Within PBEsol on HSE06 geometries, Li replacing Mg neighboring Sc replacing Mg in MgO in Fm-3m, no. 225 (+1 charge state, S = 1/2, symmetry close to Cs) (remark: HSE06, which gave the structure, may spread the hole too far) is found to have a total spin population on the Li atoms of 0.00 electrons, a total spin population on the Mg atoms of -0.02 electrons, a total spin population on the O atoms of 1.02 electrons and a total spin population on the Sc atoms of 0.00 electrons.